Simulation summary

Formula; Case; Theory; Remark; Bader charge of W (ground state) [e]; Bader charge of W (with the core hole, counting its charge) [e]
bare W(110); "surface W atom (bonded to 10 W, and to Si and Cl of the adsorbate; 0.1 Å above the adsorbate-free surface's top heavy atom) beside reacted Si(nPr)Cl3 (split into C3H7Si (on W) and 3 × Cl (on W)), coverage 0.88 per nm²"; r²SCAN on r²SCAN+rVV10 geometries; other products may be lower; 0.12; -0.51